Task: estimate the LAK on r²SCAN geometries result for a Zn atom (bonded to 4 O at 1.94 to 2.08 Å) in amorphous Ga-Zn oxide (Ga:Zn = 1:5) (defect-free, quenched sample 3) (remark: such values missed their lab check; a learned potential made the glass).
Answer: ⁶⁷Zn quadrupolar coupling constant C_Q -19.8 MHz

Task: estimate the CCSD(T)//ωB97X-D3(BJ) result for the gas-phase dissociation GaCl2(OiPr) → GaCl(OiPr) + Cl (remark: not checked against measurements).
Answer: bond strength (BDE, 0 K) 4.27 eV

Task: estimate the rev-vdW-DF2 result for an ordered monolayer of the carboxylic acid C11H5F17O2 (R-COOH → RCOO* + H*, R = 1H,1H,2H,2H-perfluorodecyl, H* on a surface anion) on unpassivated (110) face of rutile-structured TiO2 (remark: this kind of calculation missed its lab check; sensitive to the slab's thickness; at one density or more, protons moved, so the layer isn't quite the equation's product).
Answer: surface coverage that minimizes the energy per molecule (out of 2.09, 2.61 and 3.49) 2.09 molecules/nm²

Q: What does r²SCAN on HSE06 geometries give for Tc on Mg's site in MgO (Fm-3m) (charge 0, spin 1/2, about D4h symmetry)?
A: The total spin population on the Mg atoms is 0.01 electrons, the total spin population on the O atoms is 0.17 electrons and the total spin population on the Tc atoms is 0.82 electrons.

Q: What does r²SCAN with a full core hole give for the O atom (of those within 4 Å) whose 1s level changes most at an O vacancy (charge +2) in amorphous InGaZnO4 (remark: such values missed their lab check; a learned potential made the glass; some sites include a lasting rearrangement of the glass)?
A: The average defect-induced shift in the spectral centroid of the O K edge, same atom with and without the defect, for the 3 absorbing sites bonded to 3 In is 0.04 eV, the mean O K-edge XAS centroid shift for the 7 sites bonded to 1 In and 2 Ga, relative to the same atom in the defect-free structure is -0.13 eV and the average defect-induced shift in the spectral centroid of the O K edge, same atom with and without the defect, for the 8 absorbing sites bonded to 1 In, 1 Ga and 1 Zn is 0.03 eV.

Q: What does PBEsol (partly with r²SCAN force constants) + T-matrix and Boltzmann transport give for Na on B's site in cubic BAs (F-43m) (charge -2, Na relaxed off the site, like an interstitial beside a vacancy, no free-carrier scattering, 1e20 defects/cm³) (remark: the same calculation in r2SCAN missed its lab check on dopants that give free carriers; from a small supercell, whose images affect the defect strongly; rough, as a distortion around the defect is nearly unstable)?
A: The mode-averaged phonon scattering rate at 1.5 THz due solely to defect-induced mass disorder is 0.0067 ns⁻¹, the mode-averaged phonon scattering rate at 2 THz due solely to defect-induced mass disorder is 0.023 ns⁻¹, the mode-averaged phonon scattering rate at 3 THz due solely to defect-induced mass disorder is 0.15 ns⁻¹, the mode-averaged phonon scattering rate at 4 THz due solely to defect-induced mass disorder is 0.85 ns⁻¹, the mode-averaged phonon scattering rate at 6 THz due solely to defect-induced mass disorder is 1.3 ns⁻¹ and the mode-averaged phonon scattering rate at 8 THz due solely to defect-induced mass disorder is 0.29 ns⁻¹.

Task: estimate the binary-encounter-Bethe (BEB) theory on G0W0 levels//ωB97X-D3(BJ) result for gaseous Si(nPr)F2 (name: difluoro(propyl)silicon) (remark: not checked against measurements).
Answer: electron kinetic energy at the ionisation cross-section peak (E_peak) 83 eV

Task: estimate the PBEsol result for the band of the antisymmetric P-H stretch of PH2 bonded to Si (one mode per cell) at the reacting site after the step PH3(g) → PH2* + H* (at the two atoms of one dimer (bare Si and bare Si)) on 2×1 reconstruction of clean Si0.25Ge0.75(001) (in-plane cell area of 2.5 nm²) (remark: the product may have lower forms).
Answer: harm. freq. 2283 cm⁻¹